| crystal | case | functional | remark | result |
|---|---|---|---|---|
| bond scission of adsorbed IrCl(CO)3 that gives Ir(CO)3* and Cl* on iridium (111) | - | harmonic transition-state theory on RPBE//rev-vdW-DF2 | it probably has a faster way to split | decadic logarithm of the forward rate coefficient in s⁻¹ at 200 °C 11.5; decadic logarithm of the forward rate coefficient in s⁻¹ at 300 °C 11.7; decadic logarithm of the forward rate coefficient in s⁻¹ at 400 °C 11.8; common logarithm of the rate constant of the back reaction in s⁻¹ per site, at 300 °C and unit coverages 8.1; log10 γ at 300 °C, γ = reaction probability per gas-surface collision 0.0 |
| the reaction cyclo[C(CHCH)CH(O)CHCHCHCH]* → cyclo[C(CHC)CH(O)CHCHCHCH]* + H* on Ru(10-15) | - | harmonic transition-state theory on RPBE//rev-vdW-DF2 | - | decadic logarithm of the forward rate coefficient in s⁻¹ at 200 °C 13.0; decadic logarithm of the forward rate coefficient in s⁻¹ at 300 °C 13.1; decadic logarithm of the forward rate coefficient in s⁻¹ at 400 °C 13.1; common logarithm of the rate constant of the back reaction in s⁻¹ per site, at 300 °C and unit coverages 5.4 |
| surface reaction Mo(NH2)F(ads) + H(ads) → Mo(NH2)(ads) + HF(ads) on Mo/N-terminated β-Mo2N(001) | - | harmonic transition-state theory on rev-vdW-DF2 | this method missed its lab check on barriers; the saddle is only one stage's, and another may be higher; DFT didn't follow the whole path | base-10 logarithm of the per-site forward rate constant in s⁻¹ at 200 °C and unit coverages -11.3; base-10 logarithm of the per-site forward rate constant in s⁻¹ at 300 °C and unit coverages -6.9; base-10 logarithm of the per-site forward rate constant in s⁻¹ at 400 °C and unit coverages -3.7; common logarithm of the rate constant of the back reaction in s⁻¹ per site, at 300 °C and unit coverages 12.2 |
| SiIN(C(CH3)(NCH(CH3)2))(CH(CH3)2)* → iPr-amd* + SiI* on the Si-terminated NiSi2(111) surface | iPr-amd: N,N'-diisopropylacetamidinate | harmonic transition-state theory on rev-vdW-DF2 | this method missed its lab check on barriers; the surface itself rearranges; a lower path, on which other bonds change too, may exist | decadic logarithm of the forward rate coefficient in s⁻¹ at 200 °C 3.0; decadic logarithm of the forward rate coefficient in s⁻¹ at 300 °C 4.8; decadic logarithm of the forward rate coefficient in s⁻¹ at 400 °C 6.1; common logarithm of the rate constant of the back reaction in s⁻¹ per site, at 300 °C and unit coverages 2.9 |
| elementary step MoOBr2* + * → MoOBr* + Br* on Mo3Si(110) with Si termination | - | harmonic transition-state theory on RPBE//rev-vdW-DF2 | - | decadic logarithm of the forward rate coefficient in s⁻¹ at 200 °C 13.0; decadic logarithm of the forward rate coefficient in s⁻¹ at 300 °C 13.1; decadic logarithm of the forward rate coefficient in s⁻¹ at 400 °C 13.0; common logarithm of the rate constant of the back reaction in s⁻¹ per site, at 300 °C and unit coverages 11.0 |
| surface reaction SiHOH(a) → SiOH(a) + H(a) on the Si termination of hexagonal MoSi2(10-11) | - | harmonic transition-state theory on r2SCAN+rVV10//rev-vdW-DF2 | the same calculation in rev-vdW-DF2 missed its lab check on barriers; the saddle has no imaginary mode on a rigid slab | decadic logarithm of the forward rate coefficient in s⁻¹ at 200 °C 11.6; decadic logarithm of the forward rate coefficient in s⁻¹ at 300 °C 12.0; decadic logarithm of the forward rate coefficient in s⁻¹ at 400 °C 12.3; common logarithm of the rate constant of the back reaction in s⁻¹ per site, at 300 °C and unit coverages 7.7 |
| elementary step AlBrCl2* + * → AlBrCl* + Cl* on Al3Ta(110) with Al termination | - | harmonic transition-state theory on RPBE//rev-vdW-DF2 | - | decadic logarithm of the forward rate coefficient in s⁻¹ at 200 °C 8.9; decadic logarithm of the forward rate coefficient in s⁻¹ at 300 °C 9.6; decadic logarithm of the forward rate coefficient in s⁻¹ at 400 °C 10.1; common logarithm of the rate constant of the back reaction in s⁻¹ per site, at 300 °C and unit coverages 12.1; log10 γ at 300 °C, γ = reaction probability per gas-surface collision 0.0 |
| reaction MoH2(EtCp)2* → MoH2(cyclo[C(CHCH3)CHCHCHCH])(EtCp)* + H* on Mo(110) | - | harmonic transition-state theory on RPBE//rev-vdW-DF2 | it probably has a faster way to split | decadic logarithm of the forward rate coefficient in s⁻¹ at 200 °C 8.8; decadic logarithm of the forward rate coefficient in s⁻¹ at 300 °C 9.5; decadic logarithm of the forward rate coefficient in s⁻¹ at 400 °C 10.0; common logarithm of the rate constant of the back reaction in s⁻¹ per site, at 300 °C and unit coverages 6.8; log10 γ at 300 °C, γ = reaction probability per gas-surface collision 0.0 |
| the reaction Al(CH3)3F* → Al(CH3)2F* + CH3* on Al-terminated Al3Ti(110) | - | harmonic transition-state theory on optB88-vdW//rev-vdW-DF2 | the same calculation in rev-vdW-DF2 missed its lab check on barriers | decadic logarithm of the forward rate coefficient in s⁻¹ at 200 °C 9.7; decadic logarithm of the forward rate coefficient in s⁻¹ at 300 °C 10.2; decadic logarithm of the forward rate coefficient in s⁻¹ at 400 °C 10.5; common logarithm of the rate constant of the back reaction in s⁻¹ per site, at 300 °C and unit coverages 7.4 |
| step Sc(N(CH3)2)* → Sc* + N(CH3)2* on the Al/Sc-terminated Al3Sc(111) surface | - | harmonic transition-state theory on rev-vdW-DF2 | this method missed its lab check on barriers | decadic logarithm of the forward rate coefficient in s⁻¹ at 200 °C -0.3; decadic logarithm of the forward rate coefficient in s⁻¹ at 300 °C 2.1; decadic logarithm of the forward rate coefficient in s⁻¹ at 400 °C 3.7; common logarithm of the rate constant of the back reaction in s⁻¹ per site, at 300 °C and unit coverages 10.1 |
| EtCp(ads) + O(ads) → cyclo[C(CHCH3)CHCHCHCH](ads) + OH(ads) on Rh(111) | - | harmonic transition-state theory on optB88-vdW//rev-vdW-DF2 | the same calculation in rev-vdW-DF2 missed its lab check on barriers; the barrier may be too low, as DFT didn't follow the whole path | base-10 logarithm of the per-site forward rate constant in s⁻¹ at 200 °C and unit coverages 2.7; base-10 logarithm of the per-site forward rate constant in s⁻¹ at 300 °C and unit coverages 4.5; base-10 logarithm of the per-site forward rate constant in s⁻¹ at 400 °C and unit coverages 5.8; common logarithm of the rate constant of the back reaction in s⁻¹ per site, at 300 °C and unit coverages 3.1 |
| the reaction Sc(acac)2* + H* → Sc(acac)* + Hacac* on Sc/Si-terminated ScSi(010) (axes c < a < b) | Hacac: acetylacetone (enol), acac: acetylacetonate | harmonic transition-state theory on rev-vdW-DF2 | this method missed its lab check on barriers; the program warned about an electronic state; the saddle is only one stage's, and another may be higher; DFT didn't follow the whole path | base-10 logarithm of the per-site forward rate constant in s⁻¹ at 200 °C and unit coverages -19.2; base-10 logarithm of the per-site forward rate constant in s⁻¹ at 300 °C and unit coverages -13.5; base-10 logarithm of the per-site forward rate constant in s⁻¹ at 400 °C and unit coverages -9.4; common logarithm of the rate constant of the back reaction in s⁻¹ per site, at 300 °C and unit coverages 10.2 |
| the reaction SiH4* + Br* → SiH3* + HBr* on Si-terminated C54-TiSi2(111) | - | harmonic transition-state theory on RPBE//rev-vdW-DF2 | a pose with a barely broken bond is lower | base-10 logarithm of the per-site forward rate constant in s⁻¹ at 200 °C and unit coverages -0.9; base-10 logarithm of the per-site forward rate constant in s⁻¹ at 300 °C and unit coverages 1.0; base-10 logarithm of the per-site forward rate constant in s⁻¹ at 400 °C and unit coverages 2.4 |
| the reaction CH2CHCH2* → CH2CHCH* + H* on Si-terminated MnP-type RhSi(011) (axes b < a < c) | - | harmonic transition-state theory on RPBE//rev-vdW-DF2 | - | decadic logarithm of the forward rate coefficient in s⁻¹ at 200 °C 3.2; decadic logarithm of the forward rate coefficient in s⁻¹ at 300 °C 4.8; decadic logarithm of the forward rate coefficient in s⁻¹ at 400 °C 6.0; common logarithm of the rate constant of the back reaction in s⁻¹ per site, at 300 °C and unit coverages 6.7 |
| W(110) surface reaction step WO2Cl2(s) + AlH3(s) → AlH3Cl(s) + WO2Cl(s), with (s) denoting an adsorbed surface species | - | harmonic transition-state theory on optB88-vdW//rev-vdW-DF2 | the same calculation in rev-vdW-DF2 missed its lab check on barriers; a pose with a barely broken bond is lower | base-10 logarithm of the per-site forward rate constant in s⁻¹ at 200 °C and unit coverages 0.6; base-10 logarithm of the per-site forward rate constant in s⁻¹ at 300 °C and unit coverages 2.6; base-10 logarithm of the per-site forward rate constant in s⁻¹ at 400 °C and unit coverages 4.1 |
| CH3CCHC* dissociation to CH2CCHC* and H* on NiSi(010) with mixed Ni/Si termination (indexed with b < a < c) | - | harmonic transition-state theory on r2SCAN+rVV10//rev-vdW-DF2 | the same calculation in rev-vdW-DF2 missed its lab check on barriers | decadic logarithm of the forward rate coefficient in s⁻¹ at 200 °C 3.1; decadic logarithm of the forward rate coefficient in s⁻¹ at 300 °C 4.8; decadic logarithm of the forward rate coefficient in s⁻¹ at 400 °C 6.0; common logarithm of the rate constant of the back reaction in s⁻¹ per site, at 300 °C and unit coverages 5.5 |
| the reaction Co(tmeda)Cl2* → CoCl2* + tmeda* on Si-terminated CoSi2(111) | tmeda: tetramethylethylenediamine | harmonic transition-state theory on optB88-vdW//rev-vdW-DF2 | the same calculation in rev-vdW-DF2 missed its lab check on barriers; the barrier may be far too high, as the path may not begin at the reactant's lowest pose; only an estimate, as no saddle converged | decadic logarithm of the forward rate coefficient in s⁻¹ at 200 °C 6.5; decadic logarithm of the forward rate coefficient in s⁻¹ at 300 °C 7.3; decadic logarithm of the forward rate coefficient in s⁻¹ at 400 °C 7.9; common logarithm of the rate constant of the back reaction in s⁻¹ per site, at 300 °C and unit coverages 1.6; log10 γ at 300 °C, γ = reaction probability per gas-surface collision 0.0 |
| CF2C(O)CHC(CF3)O* → CF3CCHC(CF2)O* + O* on the Al-terminated θ-CuAl2(001) surface | - | harmonic transition-state theory on rev-vdW-DF2 | this method missed its lab check on barriers; further bonds break past the saddle | decadic logarithm of the forward rate coefficient in s⁻¹ at 200 °C 10.4; decadic logarithm of the forward rate coefficient in s⁻¹ at 300 °C 10.9; decadic logarithm of the forward rate coefficient in s⁻¹ at 400 °C 11.2; common logarithm of the rate constant of the back reaction in s⁻¹ per site, at 300 °C and unit coverages -2.7 |
| the reaction CO* → C* + O* on Si-terminated NbSi2(10-12) | - | harmonic transition-state theory on optB88-vdW//rev-vdW-DF2 | the same calculation in rev-vdW-DF2 missed its lab check on barriers | decadic logarithm of the forward rate coefficient in s⁻¹ at 200 °C 1.3; decadic logarithm of the forward rate coefficient in s⁻¹ at 300 °C 3.1; decadic logarithm of the forward rate coefficient in s⁻¹ at 400 °C 4.4; log10 γ at 300 °C, γ = reaction probability per gas-surface collision -1.0 |
| reaction BOCH(CH2N(CH3)2)(CH3)* → dmap* + B* on Ni(111) | dmap: 1-dimethylamino-2-propoxide | harmonic transition-state theory on optB88-vdW//rev-vdW-DF2 | the same calculation in rev-vdW-DF2 missed its lab check on barriers | decadic logarithm of the forward rate coefficient in s⁻¹ at 200 °C -12.0; decadic logarithm of the forward rate coefficient in s⁻¹ at 300 °C -7.7; decadic logarithm of the forward rate coefficient in s⁻¹ at 400 °C -4.7; common logarithm of the rate constant of the back reaction in s⁻¹ per site, at 300 °C and unit coverages 4.4 |
| reaction SiOC(CH3)(CHC(CH3)(O))* → acac* + Si* on Co/Si-terminated CoSi(100) | acac: acetylacetonate | harmonic transition-state theory on r2SCAN+rVV10//rev-vdW-DF2 | the same calculation in rev-vdW-DF2 missed its lab check on barriers; the slab's lower magnetic state isn't used | decadic logarithm of the forward rate coefficient in s⁻¹ at 200 °C 2.8; decadic logarithm of the forward rate coefficient in s⁻¹ at 300 °C 4.6; decadic logarithm of the forward rate coefficient in s⁻¹ at 400 °C 5.9; common logarithm of the rate constant of the back reaction in s⁻¹ per site, at 300 °C and unit coverages 4.9 |